First-principles data

Compound & Space group & System & Functional & Remark & Result \\
\hline
cubic elemental tantalum & Im$\bar{3}$m & Sn randomly substituted for Ta, defect-to-lattice-site ratio 12.0:100, frozen ions, orientationally averaged & PBEsol + Kubo-Greenwood & - & residual resistivity 78.9 μΩ cm; residual resistivity per defect concentration 6.6 μΩ cm per % of sites \\
cubic nickel monoaluminide & Pm$\bar{3}$m & Cl randomly substituted for Ni, 24% of Ni sites, equivalent to 11.8 per 100 total lattice sites, no thermal vibrations, isotropic average & r²SCAN + Kubo-Greenwood on PBEsol geometries & the lattice partly rebuilt itself on relaxing; a cell changed shape, which a film might not allow & residual resistivity 199 μΩ cm; residual resistivity per defect concentration 17 μΩ cm per % of sites \\
cubic wolfram & Im$\bar{3}$m & Rh randomly substituted for W, defect-to-lattice-site ratio 12.0:100, frozen ions, orientationally averaged & LDA + Kubo-Greenwood on PBEsol geometries & - & residual resistivity 52.2 μΩ cm; residual resistivity per defect concentration 4.4 μΩ cm per % of sites \\
NiSi2 & Fm-3m & randomly placed W atoms on Ni sites, 5.8 per 100 lattice sites, or 17% of the Ni sites, atoms at rest, averaged over directions & PBEsol + Kubo-Greenwood & - & residual resistivity 139 μΩ cm; residual resistivity per defect concentration 24 μΩ cm per % of sites \\
cubic ruthenium monoaluminide & Pm$\bar{3}$m & Ar randomly substituted for Ru, 12% of Ru sites, equivalent to 6.1 per 100 total lattice sites, no thermal vibrations, isotropic average & PBEsol + Kubo-Greenwood & many defects may have changed form on relaxing & residual resistivity 130 μΩ cm; residual resistivity per defect concentration 21 μΩ cm per % of sites \\
non-crystalline W$_{60}$Si$_{15}$C$_{25}$ & - & melt-quench model, fixed atomic positions & r²SCAN + Kubo-Greenwood on PBEsol geometries & this method missed its lab check on glasses; a learned potential made the glass & residual resistivity 166 μΩ cm \\
cubic aluminium & Fm$\bar{3}$m & Ti randomly substituted for Al, defect-to-lattice-site ratio 12.0:100, frozen ions, orientationally averaged & PBEsol + Kubo-Greenwood & - & residual resistivity 67.4 μΩ cm; residual resistivity per defect concentration 5.6 μΩ cm per % of sites \\
hexagonal Sc$_2$Al & P6$_3$/mmc & antisite mixing between the sublattices, chemical long-range order 0.01 on a scale from 0 for random to 1 for ordered, stationary atoms, mean over directions & PBEsol + Kubo-Greenwood & not checked against measurements; the lattice partly rebuilt itself on relaxing; a cell changed shape, which a film might not allow & residual resistivity 193 μΩ cm \\